MoReS2Te2 (Imm2), +3% biaxial strain in the (001) plane by PET-OMAD-S (machine-learned potential) => energy relative to the unstrained cell 9.364 meV/atom, mean in-plane stress, positive in tension 2.109 GPa
α-Ga<sub>2</sub>O<sub>3</sub>, (11-20) in-plane biaxial strain of -1% by GGA-PBE => energy relative to the unstrained cell 2.390 meV/atom, mean in-plane stress, positive in tension -3.561 GPa
SnSi<sub>3</sub> (P-3m1, #164), (10-10) in-plane biaxial strain of -0.5% by PET-OMat-S (machine-learned potential) => lowest optical phonon at the zone centre (negative if imaginary) 47.43 cm⁻¹
Bi<sub>2</sub>ScFeO<sub>6</sub> (R3, #146), (11-20) in-plane biaxial strain of +3% by GGA-PBEsol (remark: doubtful) => computed band gap 0.79 eV
CoZnSiO4 (Imma), +1% biaxial strain in the (100) plane by PET-OMat-S (machine-learned potential) => energy relative to the unstrained cell 2.110 meV/atom, mean in-plane stress, positive in tension 3.254 GPa
alpha-cristobalite SiO<sub>2</sub> (P4<sub>1</sub>2<sub>1</sub>2, #92) by RPBE (remark: doubtful: it includes the strain energy of another functional's geometry) => energy relative to the P3121 structure -20.71 meV/atom
GeSi3C3Sn (Pm), -2.4% biaxial strain in the (010) plane by DFT-LDA => volume 13.2 Å³/atom
InAl3P2As2 (R3m) by r²SCAN => mean electron mass 0.34 m_e
SiTa (P6<sub>3</sub>/mmc, #194) by GGA-PBEsol => energy of formation -0.34 eV/atom
Sr<sub>2</sub>FeOsO<sub>6</sub> (I4/mmm, #139) by PET-OMat-S (machine-learned potential) => volume 12.5 Å³/atom
ErHfC<sub>4</sub> (Pmmm, #47) by PET-OMat-S (machine-learned potential) (remark: without LO-TO splitting) => top optical phonon 943 cm-1
Ge<sub>2</sub>ZrTiO<sub>6</sub> (Pmm2, #25) by GGA-PBE (remark: without LO-TO splitting) => top optical phonon 824 cm-1
Hf1 Sn1 Te4 (No. 164) by r²SCAN+rVV10 => volume 32.1 Å³/atom
NbZrSnO<sub>6</sub> (P3m1, #156) by MACE-MPA-0 (machine-learned potential) => lowest optical phonon at the zone centre (negative if imaginary) 74.32 cm⁻¹
Zr2Ta3C5 (C2/m) by GGA-PBEsol => lattice constant a 10.61 Å, lattice constant b 3.201 Å, lattice constant c 7.851 Å, density 11.25 g/cm³, mean distance to the nearest neighbour 2.238 Å, β of the conventional cell 119.6 °
WMoO<sub>6</sub> (P4/mmm, #123) by PET-MAD-S 1.6 (machine-learned potential) => lowest optical phonon at the zone centre (negative if imaginary) -339.7 cm⁻¹
AlB2-type HfB<sub>2</sub> (P6/mmm, #191) by GGA-PBE => bulk modulus 251 GPa; vs experimental value: bulk modulus = 222 GPa
PbZnI<sub>4</sub> (R-3m, #166) by PBE+D3(BJ) => elastic constant C13 7.83 GPa, elastic constant C33 23.01 GPa, elastic constant C44 5.54 GPa, Poisson's ratio (Hill average) 0.351
ScZnAlO<sub>4</sub> (R3m, #160) by rigid-ion Morse (force field) => lowest optical phonon at the zone centre (negative if imaginary) 129.8 cm⁻¹
Ti<sub>4</sub>InAlN<sub>2</sub> (P-6m2, #187) by GGA-PBEsol => density of states within about 0.2 eV of the Fermi level 0.484 states/eV per atom
ZrTiO<sub>4</sub> (P-4m2, #115) by MACE-MPA-0+D3(BJ) (machine-learned potential) => volume 10.8 Å³/atom
Ga<sub>4</sub>PAsSb<sub>2</sub> (I-4, #82) by MACE-MPA-0 (machine-learned potential) (remark: without LO-TO splitting) => top optical phonon 333 cm-1
SiGe (P3m1, #156), pressurized to 1 GPa by Tersoff (force field) => lowest optical phonon at the zone centre (negative if imaginary) 78.84 cm⁻¹
Fe<sub>3</sub>Co<sub>2</sub>Pt (P2/m, #10), (001) in-plane biaxial strain of +1.5% by GGA-PBEsol => density of states within about 0.2 eV of the Fermi level 0.756 states/eV per atom, spin polarisation near the Fermi level -53.25 %, largest spin moment on one atom 2.742 μB